First-principles data

## BaIr3Si7 [R-3c], 193Ir Mössbauer spectrum
DFT (r2SCAN) results
QS(Ir): 1.08 mm/s
EFG Vzz (Ir): 6.53 ×10²¹ V/m²
asymmetry parameter of the electric field gradient at Ir: 0.66

## Al₄BaO₇ [No. 62], p-type conduction
HSE06+SOC results
remark: The holes are so heavy that they may hop rather than move in bands, which the calculation assumes
peak thermoelectric power factor per relaxation time at 300 K: 8.7 ×10¹⁰ W/(m K² s)

## Pt₃MgB [No. 166]
DFT (r2SCAN) results
EFG Vzz (Pt): -14.2 ×10²¹ V/m²
asymmetry parameter of the electric field gradient at Pt: 0.01

## Hf₂N₂S [No. 71], Nᵢ
r²SCAN with HSE06 band edges results
(3-/-) thermodynamic transition level below the conduction band edge: 0.41 eV

## FeCrF6 [R-3]
r²SCAN+SOC results
magnetic anisotropy energy density: -0.11 MJ/m³
MCA energy: -0.032 meV per magnetic atom

## NpGdSe₄ [No. 44]
r²SCAN+rVV10 results
EFG Vzz (Gd): -2.32 ×10²¹ V/m²
asymmetry parameter of the electric field gradient at Gd: 0.26
magnitude of the Gd quadrupole coupling constant: 71.2 MHz
position of the highest-frequency peak in the gadolinium NQR spectrum: 36.0 MHz

## Bi₂CoTm₆ [No. 189]
r²SCAN+rVV10 results
ΔE_hull: 8 meV/atom

## Cu5Au2Ga [I4/mmm], 197Au Mössbauer spectrum
DFT (r2SCAN) results
QS(Au): -0.03 mm/s

## InLa₄Ge [No. 15]
DFT (r2SCAN) results
EFG Vzz (In): -6.24 ×10²¹ V/m²
asymmetry parameter of the electric field gradient at In: 0.47
magnitude of the In quadrupole coupling constant: 116 MHz
position of the highest-frequency peak in the indium NQR spectrum: 19.0 MHz
EFG Vzz (Ge): 12.6 ×10²¹ V/m²
asymmetry parameter of the electric field gradient at Ge: 0.11

## Pmmn Cu₃Ge(100)/Fm3̄m PbSe(111)
r²SCAN+rVV10 with HSE06 band edges results
remark: this method failed a lab check: a barrier's change between two metals on one substrate
Schottky barrier to the conduction band: 0.21 eV
Schottky barrier to the valence band: -0.06 eV

## IrCo₂Hf₂ [No. 127]
r²SCAN+SOC results
orbital magnetic moment of cobalt with spins along c: 0.052 μB

## Y3MgRhPt2Zn2 [Amm2]
DFT (r2SCAN) results
EFG Vzz (Pt): 21.2 ×10²¹ V/m²
asymmetry parameter of the electric field gradient at Pt: 0.54

## PuNa₆O₆ [No. 148]
DFT (r2SCAN) results
absolute value of the spin moment μS at the Pu site (SOC included): 0.00 μB
net spin moment μS from a spin-orbit calculation: 0.00 μB per formula unit

## tellurium [No. 148], Sb_{Te}, under the most favorable growth conditions for the defect
r²SCAN+rVV10 with HSE06 band edges results
remark: further charges may be stable
defect formation enthalpy with the Fermi energy at midgap: 0.32 eV

## PtPdIr [No. 12]
DFT (r2SCAN) results
EFG Vzz (Pt): 1.43 ×10²¹ V/m²
asymmetry parameter of the electric field gradient at Pt: 0.49

## W3MoTe4Se4 [P3m1]
r²SCAN+SOC results
spin-orbit-induced spin splitting in the valence band: 460 meV
conduction-band spin splitting Δc: 21 meV

## barium hexafluorosilicate [No. 166], Cr_{Si}, under the most favorable growth conditions for the defect
r²SCAN with HSE06 band edges results
E_form at the VBM (q = 0): 0.04 eV

## IrSrB [No. 64]
DFT (r2SCAN) results
EFG Vzz (Ir): -56.2 ×10²¹ V/m²
asymmetry parameter of the electric field gradient at Ir: 0.21

## IrCdNa₂Cl₈ [No. 10]
r²SCAN+rVV10 results
absolute value of the spin moment μS at the Ir site (SOC included): 0.05 μB

## a-As–Te–Se (19 at.% As, 59 at.% Te and 22 at.% Se)
r²SCAN with HSE06's shift results
theoretical Eg (Tauc): 0.880 eV

## tetragonal MoZnSr₂O₆, Nb_{Mo}, under the most favorable growth conditions for the defect
r²SCAN with HSE06 band edges results
defect formation enthalpy with the Fermi energy at midgap: 0.36 eV

## hexagonal Pt₃Zr, free carriers (electrons)
r²SCAN+SOC results
remark: The undoped crystal's own electrons and holes change the coefficient by 10 μV/K or more up to 10²¹ per cm³ at 300 K, up to 10²¹ at 600 K and up to 10²¹ at 900 K, and the second set's often at heavier doping and lower temperature too. Those values, of which some even have their sign reversed, hang on the overlap, and on giving electrons and holes the same relaxation time
thermopower at 600 K for a doping level of 1e+18 cm⁻³: -5 uV/K
thermopower at 600 K for a doping level of 1e+19 cm⁻³: -5 uV/K

## AgCu₂O₁₀S₂ [No. 12]
hybrid DFT (HSE06) results
theoretical bandgap energy: 1.1 eV

## AgBaSF [No. 129]
r²SCAN+SOC results
Seebeck coefficient S of the undoped material at 900 K: -488 uV/K